DFT results

CuPt-ordered GaAlAs₂, (11-20) facet, slab thickness = 4.0 Å / GGA-PBEsol / EA 3.79 eV
TiSiC2 (R3m), (11-20) surface, 9.6 Å film / HSE03 / EA 3.22 eV
monoclinic ScSbSeTe₂ (Cm), freestanding sheet, number of layers: 2 / PBE+D3(BJ) / EA 4.61 eV
Ga3AlP2As2 (R3m), (11-20) surface, 9.8 Å film / GGA-PBEsol / EA 4.47 eV
orthorhombic GaB₂N₃ (Imm2), (100) facet, slab thickness = 6.8 Å / rSCAN / EA 3.60 eV
rhombohedral Cd₅S₃Se₂ (R3m), (11-20) facet, slab thickness = 8.5 Å / GGA-PBE / EA 4.36 eV
orthorhombic Nb₂S₅ (niobium sulfide) (Pmmn), freestanding sheet, 1L / r²SCAN+D3(BJ) / EA 5.78 eV
BiSbSeTe2, sheet / HSEsol (remark: doubtful) / EA 4.19 eV
zinc-blende aluminum phosphide (F-43m), (110) facet, slab thickness = 5.8 Å / LDA / EA 5.39 eV
tetragonal HfGeO₄ (hafnium germanate) (I-4m2), (100) facet, slab thickness = 7.7 Å / HSE06@PBE / EA 3.72 eV
orthorhombic lanthanum scandate (Pnma), (100) facet, slab thickness = 11.5 Å / GGA-PBE / EA 1.73 eV
zinc-blende BP (F-43m), (110) surface, 20.8 Å film / r²SCAN+D3(BJ) / EA 5.07 eV
TaNbO5 (Cm), (010) surface, 9.6 Å film / PBE0@PBE / EA 3.01 eV
Ga₆Te₂SeS₃, freestanding sheet / LDA (remark: doubtful) / EA 4.72 eV
monoclinic BaSeS₃ (P2₁/m), (001) facet, slab thickness = 6.8 Å / PBE0@PBE / EA 2.99 eV
rhombohedral Ga₂S₃ (gallium(III) sulfide) (R-3), (11-20) facet, slab thickness = 6.2 Å / RPBE+D3 (remark: doubtful: the cells may differ in a second way, such as a distortion that only some of them made, so their differences needn't come from the stated change) / EA 4.04 eV
rhombohedral InGa₃Sb₄ (indium gallium antimonide) (R3m), (11-20) facet, slab thickness = 11.2 Å / LDA / EA 4.19 eV
Janus SnSSe (P3m1), sheet, 2 layers / LDA (remark: doubtful) / EA 5.28 eV
orthorhombic silver sulfate (Fddd), (010) facet, slab thickness = 8.5 Å / GGA-PBEsol / EA 4.88 eV
rhombohedral GaAl₃As₃Bi (R3m), (11-20) facet, slab thickness = 4.1 Å / r²SCAN / EA 3.55 eV
rhombohedral InBP₂ (R3m), (11-20) facet, slab thickness = 3.6 Å / GGA-PBEsol / EA 4.24 eV
WSSe (R3m), sheet, 4 layers / SCAN (remark: doubtful) / EA 3.38 eV
rhombohedral CdSnTe₂ (cadmium tin telluride) (R-3m), (11-20) facet, slab thickness = 8.9 Å / GGA-PBE / EA 4.24 eV
wurtzite aluminum antimonide, (11-20) facet, slab thickness = 8.7 Å / LAK / EA 3.59 eV [measured: AlSb (cubic, F-43m): electron affinity 3.6 eV]